DFT results

Crystal	Symmetry	Case	Method	Remark	Result
amorphous indium gallium oxide with an atomic In:Ga ratio of 1:1	-	O atom (bonded to 3 In and 1 Ga; to 4 In and 1 Ga without the defect; 3.08 Å from the defect) at an O vacancy (charge 0; the missing O was bonded to 4 In; nearest metals In at 1.7 Å, In at 2.1 Å, In at 2.5 Å, In at 2.6 Å and Ga at 3.8 Å)	r2SCAN meta-GGA	not checked against measurements; a learned potential made the glass; includes a lasting rearrangement of the glass; with the core hole its sign may differ	O 1s XPS binding energy shift (initial-state approximation) referenced to the mean of all O sites in the defect-free film -0.57 eV; initial-state O 1s core-level shift (CLS) from the same atom's binding energy in the pristine structure -0.25 eV
rearranged clean β-Ga$_{2}$O$_{3}$(010) + 5.1 adsorbed HBr per nm²	-	removal of one surface atom as H2O(g), A = 1.37 nm² per surface cell	r2SCAN+rVV10	not checked against measurements; a rebuilt layer, which a real surface needn't reach; an upper bound	ΔE$_{removal}$ at the most favorable site found, with any ligands drawn from the surface 2.44 eV
slab model of the monoclinic ZrO$_{2}$ (100) surface (P21/c, free-standing, 6 cation layers)	-	biaxially strained by -1.5%, no adsorbates	r2SCAN+rVV10	not checked against measurements	γ$_{surf}$ (mean of both faces, relative to the equally strained crystal) 2.01 J m⁻²; energy with respect to strain-free monoclinic bulk (P21/c) 579.6 meV per cation; bulk energy change from the unstrained monoclinic (P21/c) phase to the parent crystal at the slab's strain 18.5 meV per cation; abs. face-to-face vacuum-level offset 0.00 eV
underdense amorphous InGaZnO$_{4}$ of density 4.75 g/cm³	-	O atom (neighbours Ga at 1.85 Å (which has 4 O), Ga at 1.88 Å (4 O), In at 2.20 Å (6 O)), melt-quench model no. 6, without defects	LAK ΔSCF on r2SCAN geometries	not checked against measurements; a learned potential made the glass	O 1s core-level binding energy shift relative to the O average in the defect-free film -0.07 eV
the reactant complex of the gas-phase reaction HN(CH3)2 + Si(OCH3)(OSiH3)3 → CH3OH + Si(OSiH3)3(N(CH3)2)	-	singlet; second reactant: a molecular model of a methoxy group; surface modeled: silica	r2SCAN-D4//ωB97X-D3(BJ)	not checked against measurements	enthalpy at 298 K with respect to the infinitely separated reactants -25.9 kJ/mol
MoOCl$_{4}$* → MoCl$_{4}$* + O* on Mo(110) already carrying 5.3 × 10¹⁴ NH/cm²	-	lateral cell area: 1.12 nm²	harmonic transition-state theory on rev-vdW-DF2	this method missed its lab check on clean surfaces' barriers; the layer rearranges into a higher form than its reference, and a lower one may exist; a pose with a barely broken bond is lower; an adsorbed state may be short-lived; it may split as it lands; may be too fast, as any rise to the separated fragments isn't counted	log10 of the rate constant of the forward reaction in s⁻¹ at 200 °C 11.0; log10 of the rate constant of the forward reaction in s⁻¹ at 300 °C 11.3; log10 of the rate constant of the forward reaction in s⁻¹ at 400 °C 11.4
the Σ59 (7-13)[11-2] symmetric tilt grain boundary in fcc Ag	-	-	DFT (PBEsol)	the same calculation in r2SCAN missed its lab check	grain-boundary energy, γ$_{GB}$ 0.701 J m⁻²
aluminum nitride AlN	-	H–B complex (H$_{\mathrm{i}}$–B$_{\mathrm{Al}}$), defect charge of -1	r2SCAN meta-GGA	-	Bader charge of one N atom 3.5 Å from the defect center -2.31 e; Bader charge of one N atom 3.8 Å from the defect center -2.40 e; 3-atom average of the Al net atomic charge (Bader) at 4.3 Å from the defect center 2.40 e; 2-atom average of the N net atomic charge (Bader) at 5.6 Å from the defect center -2.40 e
nickel silicide NiSi	Pnma	randomly located nitrogen interstitial defects (N_i), 6.2 defects per 100 lattice sites	r2SCAN on PBEsol geometries	a cell changed shape, which a film might not allow	density of states at the Fermi level 0.30 states/(eV atom)
ZrSiO$_{4}$	I4$_{1}$/amd	interstitial C atom (C$_{\mathrm{i}}$), lowest-energy state along the hop path	DFT (PBEsol)	a rival form or path lies close; not checked against measurements	ΔV$_{rel}$ (q = +4, E$_{F}$ = E$_{V}$) 9.5 Å^3; V$_{rel}$ (q = +4, E$_{F}$ = CBM) 26.0 Å^3
Si(100)-(2×1):Cl with one Cl per dimer Si atom	-	one impact of a neutral 50 eV Ar atom, incident along the normal, aimed at a point 0.1 Å from the highest atom, which is Cl, on a line that passes 0.10 Å from Cl 1.9 Å above the top and 0.67 Å from Si at the top, slab at 0 K, at the moment of the greatest force on the projectile	PBEsol on r2SCAN geometries	not checked against measurements; one trajectory, not a mean	relative potential energy (reference: substrate at rest, projectile far from the surface) 25.39 eV
EtOH adsorbed on amorphous Si2N2O with 1.7 NH2, 3.4 OH and 3.4 NH per nm²	-	adsorbed as the whole molecule, 0.85 per square nanometre	HSE06-D3//r2SCAN+rVV10	not checked against measurements; one small patch, and a learned potential made the glass; the surface is metastable, as it has a lower form	adsorption energy, defined as E(adsorbate/surface) − E(surface) − E(free adsorbate) -0.93 eV